First-principles data

## Bi₂Sb₂SeTe₅, neutral Te on the Bi site (next to 1 Se and 5 Te) in a sheet, simulation box of 20 atoms
DFT-HSE06 results
computed highest occupied to lowest unoccupied eigenvalue gap: 0.000 eV

## InGa₂Al₂P₅ [#44]
DFT (LDA) results
lattice parameter a: 3.887 angstrom
b-axis lattice constant: 3.891 angstrom
cell parameter along the c axis: 27.53 angstrom
ρ: 3.694 g/cc
average nearest-neighbor distance: 2.367 angstrom
smallest interatomic separation: 2.346 angstrom

## CaSc2ZrO6 [P21/c], (010) surface, 5.1 Å film
DFT-PBEsol results
EA: 1.74 eV

## Cd₃HgTe₄ [#215]
PET-OMAD-S (machine-learned potential) results
maximum phonon frequency at Γ (simulation cell): 147.4 cm-1
formation energy referenced to the F4̄3m phases of HgTe and CdTe: 2.424 meV atom⁻¹

## HfTiN2 [Pmmn], (010) surface, 4.4 Å film
DFT-PBE results
average nearest-neighbor distance: 2.138 angstrom
slab thickness between the outermost nuclei: 2.419 angstrom
smallest interatomic separation: 2.124 angstrom

## β-Si₃N₄ [#176], neutral vacant Si site, simulation box of 42 atoms
r2SCAN+rVV10 results
total magnetic moment per cell: 4 μ_B
maximum atom-resolved spin moment: 0.681 μ_B

## Al2AsSb [P-4m2], Si substituting for As, 1 in 8
TPSS results
computed largest E_g near the Fermi energy: 0.816 eV
computed highest occupied to lowest unoccupied eigenvalue gap: 0.000 eV

## MoReS₂Te₂ [#44], N substituting for S (next to 1 Mo and 2 Re), 25% N doping
DFT-r2SCAN results
remark: doubtful: the average over energy may be far from the value at the Fermi level itself, and can even change the other way
DOS within ~0.4 eV of E_F: 0.448 states/eV per atom

## bcc Sb
DFT-r2SCAN results
bulk modulus B: 65 GPa
experiment: Sb (trigonal, R-3m): bulk modulus 42 GPa

## AuCuSn₂ [#44]
DFT-PBE results
volume per atom: 22.0 Å³ per atom

## CuO, thin film exposing the (101) face, ≈10 Å thick, O → S substitution at the outermost O sites
DFT-PBE results
work function φ: 5.33 eV

## C15 MgZn₂ [#227], neutral Zn on the Mg site, 24-atom simulation cell, Mg-rich chemical potentials
DFT-r2SCAN results
ΔE_f: 0.98 eV